crystal  symmetry  functional  mean interlayer d-spacing [Å]
SnGeS2Se2  Pm, monoclinic  PBE+D3(BJ)  5.863